clean ruthenium (0001) surface, bis(cyclopentadienyl)dimethylhafnium adsorbed on a full inhibitor layer of aniline (bound by aniline → C6H6N* + ½ H2; 1.9 per nm²), less one molecule per cell,, 1.57 nm² supercell; r2SCAN+rVV10; minimum interatomic distance between C of the adsorbed molecule and Ru of the substrate surface 2.19 Å; height of the precursor's Hf relative to the undisturbed layer's topmost non-H atom 2.2 Å; Bader charge of the adsorbate -0.31 e